- bare Ir(111) surface, Cl atom (bonded to Ta) of intact adsorbed TaCl5, coverage 0.98 per nm²: r2SCAN on r2SCAN+rVV10 geometries (remark: a charge-transfer final state, so the main line may lie higher) net Bader charge of the core-ionized chlorine atom, core-hole charge included 0.04 e, screening electrons gained by the adsorbate with the core hole (Bader count, which overstates charge transfer) 0.84
- freestanding (110)-oriented monoclinic HfO$_{2}$ (P21/c) thin film with a thickness of 8 cation layers, with 3 × (O replaced by NH) on each face per 38 Å² cell: r2SCAN+rVV10 (remark: the same calculation in HSE06 missed its lab check; sensitive to the arrangement of H; the k-mesh can miss a band edge) ionisation potential from the bulk valence band maximum averaged over the two faces 5.38 eV
- amorphous InGaZnO4 (cooled at 270 K/ps), O atom (of a hydroxyl; neighbours In at 2.17 Å (which has 6 O), In at 2.19 Å (3 O); H at 1.048 Å; 1.05 Å from the defect) at interstitial H (charge -1; as a hydroxyl; nearest metals Ga at 2.2 Å, In at 2.6 Å, In at 2.6 Å, Zn at 2.9 Å and In at 3.4 Å): r2SCAN ΔSCF (remark: a learned potential made the glass; it may ionize in a larger cell; metals trap two of the electrons, and in HSE06 such forms are almost never as stable as charge +1; without the cell's charged background, about 0.2 eV higher per unit of positive charge) O 1s BE shift vs. mean O BE of the defect-free film 0.00 eV
- Si(100)-(2×1) with two H per dimer, one on each dimer atom, reaction Si-H* + BuSH → Si-SBu* + H2 (BuSH = butanethiol), 1.18 nm² cell, gas at 10 Pa: transition-state theory on HSE06-D3(BJ)//r2SCAN+rVV10 (remark: r2SCAN+rVV10 missed its lab check on sticking probabilities; with estimated vibrations) log10 of the forward rate constant from the adsorbed state (s⁻¹) at 250 °C -3.6
- α-cristobalite SiO$_{2}$(101) with 4.9 F atoms per nm², reaction Si* + F* + Hacac(g) → Si(acac)* + HF(g) at a top Si atom (originally bonded to 3 O and 1 F), 1.63 nm² cell: rev-vdW-DF2//r2SCAN+rVV10 (remark: not checked against measurements) reaction energy of the ligand's uptake 0.48 eV
- the aqueous cleavage of the Y-O bond of YCl2(H2O)-OY(OH)2(H2O) (a cluster model of Y2O3) by HCl, 3 further explicit waters, etchant at 1 mol/L, its parts already together, a path on which the metal first binds the new group: ωB97M-V/SMD//B3LYP-D4 (remark: this method missed its lab check; includes the metal's uptake of water; the metal may hold too few waters; forms with a further bridge, which can be much lower, were left out) ΔE$_{elec}$ of the product complex vs. separated reactants -170.4 kJ/mol
- one Al atom on free-standing graphene with a single C vacancy, at 2% biaxial tension: rev-vdW-DF2 on r2SCAN+rVV10 geometries (remark: the same calculation in r2SCAN+rVV10 missed its lab check) binding energy at the most stable site, relative to the free atom (positive = bound) 6.01 eV, E$_{TS}$ (through-sheet penetration, free atom = 0) -5.26 eV, relative energy of the deepest site (zero: adatom on pristine sheet) -4.70 eV, transition-state energy for passing through the sheet, relative to an adatom on the pristine sheet -3.96 eV
- gaseous SiCpF2, name: (cyclopentadienyl)difluorosilicon: ωB97M-V//ωB97X-D3(BJ) energy change on relaxation and rearrangement of the cation after vertical ionization -2.15 eV, energy change of the anion on optimisation from the neutral geometry to a rearranged minimum -0.99 eV
- tungsten (W) (Im$\bar{3}$m, No. 229), unsupported Ø 1.19 nm nanowire with [111] axial orientation, made, 19 atoms per repeat, 300 K, current along the wire: r2SCAN (remark: not checked against measurements) ballistic conductance at -0.2 eV relative to the Fermi level 16.4 G₀, ballistic conductance at -0.1 eV relative to the Fermi level 16.2 G₀, ballistic conductance at +0.1 eV relative to the Fermi level 15.5 G₀, ballistic conductance at +0.2 eV relative to the Fermi level 13.7 G₀
- gas-phase dissociative ionization e⁻ + Hdmpd → (CH3)2CCHCCH2 + CH3⁺ + 2 e⁻, parent molecule: 2,4-dimethyl-1,3-pentadiene: B2GP-PLYP-D3(BJ)//ωB97X-D3(BJ) (remark: this method's mean absolute error is over its lab check's limit) thermochemical threshold E$_{th}$(0 K) 13.43 eV
- the gas-phase dissociation NbMe5⁻ → NbMe4 + CH3⁻: ωB97M-V//ωB97X-D3(BJ) (remark: not checked against measurements) reaction energy for dissociation at 0 K 2.77 eV
- gas-phase electron-impact dissociative ionization Ir(SiH$_{3}$)(CO)$_{3}$ + e⁻ → CO⁺ + Ir(SiH$_{3}$)(CO)$_{2}$ + 2e⁻: PBE0-D3(BJ)//ωB97X-D3(BJ) (remark: not checked against measurements) thermochemical threshold E$_{th}$(0 K) 15.88 eV
- the reaction CHNC* → CH* + CN* on Ru(0001): harmonic transition-state theory on optB88-vdW//rev-vdW-DF2 (remark: the same calculation in rev-vdW-DF2 missed its lab check on barriers) log10 of the rate constant of the forward reaction in s⁻¹ at 200 °C 8.5, log10 of the rate constant of the forward reaction in s⁻¹ at 300 °C 9.4, log10 of the rate constant of the forward reaction in s⁻¹ at 400 °C 10.0, log10 of the backward rate constant in site⁻¹ s⁻¹ at 300 °C and unit coverages 0.1
- amorphous Ga$_{2}$O$_{3}$ (a-Ga$_{2}$O$_{3}$), Ga atom (bonded to 5 O; 3.76 Å from the defect) at interstitial H (charge -1; as H on metal; nearest metals Ga at 1.6 Å, Ga at 2.5 Å, Ga at 2.6 Å, Ga at 2.8 Å and Ga at 3.7 Å): r2SCAN (remark: not checked against measurements; a learned potential made the glass; usually not the lowest form at this charge; includes a lasting rearrangement of the glass; without the cell's charged background, about 0.2 eV higher per unit of positive charge; with the core hole its sign may differ) Ga 1s binding energy shift without final-state effects, relative to the Ga average in the defect-free film -0.32 eV, initial-state Ga 1s core-level shift (CLS) from the same atom's binding energy in the pristine structure -0.44 eV
- Ru$_{2}$Al$_{3}$ (I4/mmm, No. 139), migration of the nitrogen interstitial, in the slowest direction, along [001]: RPBE + harmonic transition-state theory on rescaled r2SCAN geometries and vibrations (remark: not checked against measurements; reaching this path from the most stable site may cost more) common logarithm of the diffusion constant in m² s⁻¹ at 100 °C -33.5, common logarithm of the diffusion constant in m² s⁻¹ at 400 °C -21.0, common logarithm of the diffusion constant in m² s⁻¹ at 800 °C -15.3, Arrhenius activation energy E$_{a}$ of diffusion at 400 °C 2.07 eV, log10 D$_{0}$ (D$_{0}$ in m²/s, T = 400 °C) -5.6
- a-InGaO (In:Ga = 3:1), O atom (bonded to 1 In and 2 Ga at 1.81 to 2.31 Å), defect-free, quenched sample 3: LAK on r2SCAN geometries (remark: such values missed their lab check; a learned potential made the glass) ¹⁷O QCC (C_Q) 5.71 MHz
- wurtzite-structure GaN with 33.3% of its cation sites occupied by Yb, stress-free, one quasi-random Ga32Yb16N48 cell, single domain: r2SCAN (remark: not checked against measurements) elastic constant C$_{11}$ 252 GPa, elastic constant C$_{12}$ 129 GPa, elastic constant C$_{13}$ 118 GPa, elastic constant C$_{33}$ 219 GPa, elastic constant C$_{44}$ 69 GPa
- gaseous NiF3⁻, anion of: nickel trifluoride: ωB97M-V//ωB97X-D3(BJ) multiplicity of the most stable spin state 3
- aqueous SiH$_{2}$(GeH$_{3}$)-GeH$_{3}$ + F⁻ reaction (Si–Ge cleavage, SiGe cluster model), 3 further explicit waters, etchant at 1 mol/L, associative path: LC-ωPBE-D3(BJ)/SMD//B3LYP-D4 (remark: this method missed its lab check) G$_{rel}$ of the product complex (25 °C, reference: infinitely separated reactants) -4.7 kJ/mol
- Sb_2 cluster on the clean TiN(100) surface, lowest form found, unreacted with the surface: RPBE (remark: the same calculation in r2SCAN+rVV10 missed its lab check) E$_{b}$ = [n E$_{adatom}$/slab − E$_{cluster}$/slab − (n − 1) E$_{slab}$]/n 0.06 eV, binding energy of one atom to the rest of the adsorbed cluster, relative to an isolated adatom (positive if bound) 0.12 eV, mean adsorption energy per atom relative to free atoms (positive = exothermic) 1.92 eV
- one silver atom incorporated on the cobalt sublattice of CoAl at 2.1 Å below the Al/Co-terminated (110) face: r2SCAN+rVV10 on rescaled rev-vdW-DF2 geometries (remark: the same calculation in rev-vdW-DF2 missed its lab check on pure metals; the slab may have a lower magnetic state; run without spin, though it may be magnetic) formation energy of substitutional Ag on the Co site, referenced to solid Ag and ferromagnetic solid Co 1.50 eV, ΔE$_{seg}$ (this site minus the equivalent site at 4.1 Å depth) -0.62 eV
- monoclinic ZrO2 (P21/c), vacancy of O, on the O site with 4 Zr neighbours at a mean 2.21 Å, net spin 0 μB at charge 0 and 1 μB at charge -1: HSE06 (remark: from an extrapolated curve; such values missed their lab check) Franck–Condon shift d$_{FC}$ in charge state -1, from the geometry of charge state 0 0.60 eV, dimensionless Huang–Rhys coupling constant S for the defect relaxing in charge state -1 from its charge 0 geometry 12
- HF-adsorbed bixbyite In$_{2}$O$_{3}$(111) (6.8 HF/nm², initially bare), 1.78 nm² cell: r2SCAN+rVV10 (remark: a rebuilt layer, which a real surface needn't reach) total number of ruptured back bonds in the cell 10
- the aqueous cleavage of the Ge-Si bond of GeH(SiH3)2-SiH3 (a cluster model of SiGe) by water, 3 further explicit waters, in pure water, direct path with no adduct: ωB97M-V/C-PCM//B3LYP-D4 (remark: this method missed its lab check; ωB97M-V's barriers for Ge and SiGe are far above those from measured etch rates) ΔG‡ at 25 °C (maximum rise in G from the reactants or any prior minimum) 215.4 kJ/mol, lg(k/s⁻¹) per bond from Eyring theory in pure H2O at 25 °C -24.9
- CHOH_ads → HCO_ads + H_ads on aluminum-terminated Al$_{3}$Ta(110): harmonic transition-state theory on r2SCAN+rVV10//rev-vdW-DF2 (remark: the same calculation in rev-vdW-DF2 missed its lab check on barriers; a lower minimum than the products' lies just after the saddle) log10 of the backward rate constant in site⁻¹ s⁻¹ at 300 °C and unit coverages 3.4
- AlN(0001) surface (3/4 ML NH$_{2}$ + 1/4 ML NH$_{3}$ atop Al) bearing N-MoCl$_{4}$* formed from N-H* and MoCl$_{5}$ with release of HCl, reaction MoCl4* + H2 → MoHCl3* + HCl, 1.00 nm² cell, gas at 10 Pa: transition-state theory on optB88-vdW//r2SCAN+rVV10 (remark: not checked against measurements; the polar slab has an unscreened field; the precursor's own reaction is doubtful) log10 of the net turnover frequency in s⁻¹ at 150 °C, neglecting competing reactions -12.7, log10 of the net turnover frequency in s⁻¹ at 250 °C, neglecting competing reactions -9.7, log10 of the net turnover frequency in s⁻¹ at 350 °C, neglecting competing reactions -7.6, log10 of the net turnover frequency in s⁻¹ at 450 °C, neglecting competing reactions -6.1
- initially unpassivated molybdenum (110) surface with bromine adsorbed to an areal density of 7.2 atoms/nm², 0.84 nm² cell: r2SCAN+rVV10 mean Bader charge before modification of surface Mo bonded to 1 Br of the added atoms -0.07 e, ⟨q$_{Bader}$⟩ after modification, surface Mo coordinated by 1 added Br 0.16 e, ⟨d(Mo–Mo)⟩ of the intact back bonds before modification for surface Mo bonded to 1 of the added Br atoms 2.695 Å, mean bond distance from surface Mo carrying 1 added Br to its back-bonded Mo neighbors, intact bonds, after modification 2.686 Å
- the intermediate in the aqueous cleavage of the Si-N bond of Si(CH3)2(NH2)-NHSiH3 (a cluster model of SiCN) by OH⁻, 3 further explicit waters, etchant at 1 mol/L, associative path; at this point: adduct: B3LYP-D4/C-PCM interatomic distance r(Si-N) for the bond to the departing group 1.769 Å, new Si–O bond length 2.012 Å, angle θ between the newly formed bond and the bond to the leaving group (LG) 86 °
- rutile germania (P4$_{2}$/mnm, No. 136), migration of the arsenic interstitial, path: the lowest for long-range travel along one line, charge +3: r2SCAN (remark: a rival form or path lies close; not checked against measurements) ΔP$_{min}$, lowest principal value of the transition-state elastic dipole tensor less the orientational average of the ground-state one (P > 0 for expansion) -19.2 eV, middle principal value of the elastic dipole difference between the transition state and the orientational average of the ground state, positive for expansion 0.5 eV, highest principal value of the activation elastic dipole tensor (saddle point minus orientation-averaged ground state, positive for expansion) 16.1 eV
- a-InZnO (In:Zn = 1:2), O atom (bonded to 4 Zn; 3.59 Å from the defect) at an O vacancy holding one H (charge -1; as H on metal; the missing O was bonded to 1 In and 3 Zn; nearest metals In at 1.9 Å, Zn at 1.9 Å, Zn at 2.3 Å, Zn at 2.4 Å and Zn at 3.6 Å): r2SCAN (remark: not checked against measurements; a learned potential made the glass; it may ionize in a larger cell; metals trap two of the electrons, and in HSE06 such forms are almost never as stable as charge +1; without the cell's charged background, about 0.2 eV higher per unit of positive charge; with the core hole its sign may differ) O 1s binding energy shift without final-state effects, relative to the O average in the defect-free film 0.12 eV, initial-state O 1s core-level shift (CLS) from the same atom's binding energy in the pristine structure 0.01 eV
- a-InGaZnO (In:Ga:Zn = 5:1:3), O atom (bonded to 2 In and 2 Zn at 1.93 to 2.24 Å), defect-free, quenched sample 3: r2SCAN (remark: such values missed their lab check; a learned potential made the glass) ¹⁷O QCC (C_Q) -2.79 MHz, asymmetry parameter η of the electric field gradient tensor 0.60
- gas-phase reaction B(iPr)Cl2 → BCl2 + iPr: ωB97M(2)//PBE0-D3(BJ) (remark: not checked against measurements) reaction enthalpy for bond cleavage at 298 K 421.9 kJ/mol